DFT results

Task: estimate the RPBE on rescaled r²SCAN geometries result for interstitial Ar (Ar$_{i}$) diffusion in TiSi$_{2}$ (titanium disilicide) (Cmcm) (on the way Ar takes a site of Si and pushes that atom out) (remark: not checked against measurements; the lowest interstitial has a host atom off its site, which may take a high barrier to reach; the small cell strains the interstitial, raising its energy; the small cell strains the saddle, raising its energy; the barrier within one plane is at rougher settings; one hop wasn't confirmed by a DFT saddle, so a barrier may be higher; a lower path may have been missed; reaching this path from the most stable site may cost more).
Answer: E$_{m}$ in the (010) plane (w/o ZPE) 0.92 eV and ZPE-corrected (010) in-plane migration barrier (ZPE from r2SCAN) 0.90 eV

Task: estimate the DFT (r2SCAN) result for interstitial S (S$_{i}$) diffusion in Mo$_{2}$C (dimolybdenum carbide) (Pbcn) (at rest S takes a site of C and pushes that atom out) (remark: not checked against measurements; the lowest interstitial has a host atom off its site, which may take a high barrier to reach; in the undisturbed crystal it would dissolve less, bind to vacancies more strongly and perhaps move faster; reaching this path from the most stable site may cost more).
Answer: E$_{m}$ in the (010) plane (w/o ZPE) 2.37 eV and ZPE-corrected diffusion barrier in the (010) plane 2.36 eV